DFT results

Formula	System	Theory	Remark	Infrared intensity (per cell, field normal to the surface) [km/mol]
(2×1) Si(001) with H termination everywhere else	band of the scissor of BH2 bonded to Ge and Si (one mode per cell) at the reacting site after the step BH3(g) → BH2* + H* (at the two atoms of one dimer (bare Si and bare Ge)), 2.4 nm² cell	GGA-PBEsol	not checked against measurements; the product may have lower forms	5.5
Q³ α-cristobalite SiO₂(101) surface (4.9 SiOH nm⁻²)	band of the O-H stretch of OH bonded to Si (3 modes per cell) at the reacting site before the step O-H* + HfBr4 → O-HfBr3* + HBr, 1.6 nm² cell	r²SCAN+rVV10	not checked against measurements	13